First-principles data

According to r²SCAN, NaCu3Ti2Ta2O12 (Pn-3) has a density of 6.86 g/cm³, an energy above competing phases of 30 meV/atom, a cohesive energy of 6.04 eV/atom and a states at Fermi level of 0.27 per eV per atom.

According to r²SCAN+rVV10, SnCN2 (Cm) has a density of 3.60 g/cm³ and a cohesive energy of 5.00 eV/atom.